Simulation summary

According to transition-state theory on rev-vdW-DF2//r²SCAN+rVV10, the reaction Mo(CO)6 → Mo(CO)5* + CO at a full inhibitor layer of acetylacetone (enol) (bound by Hacac + NH2* → C5H7O2* + NH3; 3.4 per nm²) on amorphous Si3N4 surface with 4.3 NH2 nm⁻² and 4.3 NH nm⁻² (A = 1.16 nm², P = 10 Pa) (remark: not checked against measurements; from a constrained structure, not a true saddle; its edge-sharing tetrahedra may be unusually reactive; one patch of a glass that a learned potential made; the slab has a lower form; with estimated vibrations) has a log10 of the rate constant of the reaction from the adsorbed state in s⁻¹ (250 °C) of -47.2.
At the transition-state theory on optB88-vdW//r²SCAN+rVV10 level, the reaction HfCp(NMe2)3 → Hf(C5H5)(NMe2)2* + NMe2* (HfCp(NMe2)3 = (cyclopentadienyl)tris(dimethylamido)hafnium) at a full inhibitor layer of 3-hexyne (bound by hexyne → C6H9* + ½ H2; 3.4 per nm²) on bare W(110) (1.48 nm² cell, gas at 10 Pa) (remark: not checked against measurements; from a constrained structure, not a true saddle; the inhibitors move aside, over an unknown barrier; with estimated vibrations) shows a log10 of the rate constant of the reaction from the adsorbed state in s⁻¹ (250 °C) of -38.9.
According to transition-state theory on rev-vdW-DF2//r²SCAN+rVV10, the reaction Ru(cymene)(chd) → Ru(cymene)* + chd (Ru(cymene)(chd) = (1,3-cyclohexadiene)(p-cymene)ruthenium) on amorphous HfO2 surface bearing 6.7 OH groups per nm² (A = 1.19 nm², P = 10 Pa) (remark: this method missed its lab check on sticking probabilities; a lower path may exist; crowded by its periodic images; one patch of a glass that a learned potential made; with estimated vibrations) has a log10 of the rate constant of the reaction from the adsorbed state in s⁻¹ (250 °C) of -18.8.
According to transition-state theory on ωB97M-V//r²SCAN+rVV10, the reaction HfCp2Me2 → Hf(C5H5)2Me* + Me* (HfCp2Me2 = bis(cyclopentadienyl)dimethylhafnium) on amorphous Ta2O5 surface bearing 4.7 OH groups per nm² (A = 1.27 nm², P = 10 Pa) (remark: r2SCAN+rVV10 missed its lab check on sticking probabilities; one patch of a glass that a learned potential made; the slab has a lower form; with estimated vibrations) has a log10 of the rate constant of the reaction from the adsorbed state in s⁻¹ (250 °C) of 4.9.
According to transition-state theory on optB88-vdW//r²SCAN+rVV10, the reaction O-[C2H5]* + MoO2Cl2 → O-MoO2Cl* + [C2H5]Cl at a full inhibitor layer of iodoethane (bound by EtI + H* → C2H5* + HI; 4.5 per nm²) on amorphous Al2O3 surface bearing 7.2 OH groups per nm² (A = 1.11 nm², P = 10 Pa) (remark: not checked against measurements; from a constrained structure, not a true saddle; one patch of a glass that a learned potential made; the slab has a lower form; with estimated vibrations) has a log10 of the rate constant of the reaction from the adsorbed state in s⁻¹ (400 °C) of 2.0.
According to transition-state theory on optB88-vdW//r²SCAN+rVV10, the reaction RuCpEt(CO)2 → Ru(C5H5)Et(CO)* + CO (RuCpEt(CO)2 = dicarbonyl(cyclopentadienyl)(ethyl)ruthenium) on amorphous SiO2 surface bearing 4.1 OH groups per nm² (A = 1.45 nm², P = 10 Pa) (remark: r2SCAN+rVV10 missed its lab check on sticking probabilities; one patch of a glass that a learned potential made; the slab has a lower form; with estimated vibrations) has a log10 of the rate constant of the reaction from the adsorbed state in s⁻¹ (250 °C) of -7.4.
At the transition-state theory on rev-vdW-DF2//r²SCAN+rVV10 level, the reaction HfCp(NMe2)3 → Hf(C5H5)(NMe2)2* + NMe2* (HfCp(NMe2)3 = (cyclopentadienyl)tris(dimethylamido)hafnium) at a full inhibitor layer of ethanethiol (bound by EtSH → C2H5S* + ½ H2; 6.3 per nm²), less one molecule per cell, on bare Ru(0001) slab (A = 1.57 nm², P = 10 Pa) (remark: not checked against measurements; from a constrained structure, not a true saddle; with estimated vibrations) shows a log10 of the rate constant of the reaction from the adsorbed state in s⁻¹ (250 °C) of -36.0.
At the transition-state theory on rev-vdW-DF2//r²SCAN+rVV10 level, the reaction N-H* + Ru(tmm)(CO)3 → N-Ru(CO)3(tmm·H)* (Ru(tmm)(CO)3 = tricarbonyl(trimethylenemethane)ruthenium) on a-Si2N2O with mixed termination (1.7 NH2 + 3.4 OH + 3.4 NH per nm²) (A = 1.18 nm², P = 10 Pa) (remark: this method missed its lab check on sticking probabilities; a lower path may exist; its edge-sharing tetrahedra may be unusually reactive; one patch of a glass that a learned potential made; the slab has a lower form; with estimated vibrations) shows a log10 of the rate constant of the reaction from the adsorbed state in s⁻¹ (250 °C) of -0.7.
At the transition-state theory on HSE06-D3(BJ)//r²SCAN+rVV10 level, the reaction [C5H13O2Si]* + HfCl4 → Cl* + [C5H13O2Si]HfCl3* at a full inhibitor layer of trimethoxy(propyl)silane (bound by Si(nPr)(OMe)3 + H* → SiC5H13O2* + CH4O; 2.3 per nm²) on hydroxylated monoclinic ZrO2(-111), with 4.5 bridging OH per nm² (1.33 nm² cell, gas at 10 Pa) (remark: not checked against measurements; from a constrained structure, not a true saddle; the constraint may raise the top; with estimated vibrations) shows a log10 of the rate constant of the reaction from the adsorbed state in s⁻¹ (250 °C) of 1.7.
At the transition-state theory on optB88-vdW//r²SCAN+rVV10 level, the reaction O-[C6H11]* + MoCl5 → O-MoCl4* + [C6H11]Cl at a full inhibitor layer of 3-hexyne (bound by hexyne + H* → C6H11*; 2.7 per nm²), less one molecule per cell, on amorphous TiO2 surface bearing 4.1 OH groups per nm² (A = 1.46 nm², P = 10 Pa) (remark: not checked against measurements; an unconfirmed saddle; one patch of a glass that a learned potential made; with estimated vibrations) shows a log10 of the rate constant of the reaction from the adsorbed state in s⁻¹ (400 °C) of 0.8.
At the transition-state theory on rev-vdW-DF2//r²SCAN+rVV10 level, the reaction Ru(tmm)(CO)3 → C7H5O3Ru* + H* (by C-H scission; Ru(tmm)(CO)3 = tricarbonyl(trimethylenemethane)ruthenium) at a full inhibitor layer of ethanol (bound by EtOH → C2H5O* + ½ H2; 4.2 per nm²) on bare Pt(111) (1.67 nm² cell, gas at 10 Pa) (remark: not checked against measurements; the reference layer relaxed to a lower form; with estimated vibrations) shows a log10 of the rate constant of the reaction from the adsorbed state in s⁻¹ (250 °C) of -6.1.
At the transition-state theory on optB88-vdW//r²SCAN+rVV10 level, the reaction Ru(EtCp)2 → Ru(EtCp)* + EtCp* (Ru(EtCp)2 = bis(ethylcyclopentadienyl)ruthenium) at a full inhibitor layer of butylphosphonic acid (bound by BuPO3H2 → PC4H10O3* + ½ H2; 5.9 per nm²), less one molecule per cell, on bare Mo(110) slab (A = 1.54 nm², P = 10 Pa) (remark: not checked against measurements; a surface atom is drawn up, over an unknown barrier; from a constrained structure, not a true saddle; its electronic state is in doubt; the reference layer relaxed to a lower form; with estimated vibrations) shows a log10 of the rate constant of the reaction from the adsorbed state in s⁻¹ (250 °C) of -69.3.
At the transition-state theory on rev-vdW-DF2//r²SCAN+rVV10 level, the reaction Hf(OtBu)4 → C16H35HfO4* + H* (by C-H scission; Hf(OtBu)4 = tetrakis(tert-butoxo)hafnium) at a full inhibitor layer of ethanol (bound by EtOH → C2H5O* + ½ H2; 4.7 per nm²), less one molecule per cell, on bare Cu(111) slab (A = 1.48 nm², P = 10 Pa) (remark: not checked against measurements; the inhibitors move aside, over an unknown barrier; with estimated vibrations) shows a log10 of the rate constant of the reaction from the adsorbed state in s⁻¹ (250 °C) of -3.0.
According to transition-state theory on HSE06-D3(BJ)//r²SCAN+rVV10, the reaction Hf(NMe2)4 → HfC8H24N4(H2)* (in which the surface's O-H bond parts, with what it took from the surface in brackets; Hf(NMe2)4 = tetrakis(dimethylamido)hafnium) at a full inhibitor layer of acetic acid (bound by AcOH + OH* → C2H3O2* + H2O; 3.4 per nm²), less one molecule per cell, on amorphous WO3 surface bearing 4.1 OH groups per square nanometer, a model of the native oxide on W metal (A = 1.46 nm², P = 10 Pa) (remark: not checked against measurements; one patch of a glass that a learned potential made; with estimated vibrations) has a log10 of the rate constant of the reaction from the adsorbed state in s⁻¹ (250 °C) of 4.7.